Calculations on Ga on Al's site next to a vacancy of N in wurtzite AlN (P63mc) (charge +2, spin 1/2, about Cs symmetry, nucleus: Ga with 3 N at 1.89 to 1.90 Å, part of the defect and with the most spin) with HSE06 hybrid DFT yield an e²qQ/h for ⁶⁹Ga of 73.6 MHz, an EFG asymmetry parameter η of 0.07, a N↑ − N↓ in the atom's Voronoi cell of 0.222 electrons, a s-projected spin magnetization within the atom's PAW sphere of 0.010 electrons, a local p-channel spin population (PAW-sphere projection) of 0.059 electrons and an integrated d spin density inside the atomic PAW sphere of 0.009 electrons.
With r²SCAN on HSE06 geometries, we obtain for Cl on O's site next to Li on Ga's site in β-Ga2O3 (C2/m) (charge 0, spin 1/2, on the Ga site with 4 O at a mean 1.84 Å and the O site with 3 Ga at a mean 1.91 Å, about C1 symmetry, nucleus: Ga with 4 O at 1.82 to 1.89 Å, 1.89 Å from the atom with the most spin) an e²qQ/h for ⁶⁹Ga of -22.6 MHz and a N↑ − N↓ in the atom's Voronoi cell of -0.006 electrons.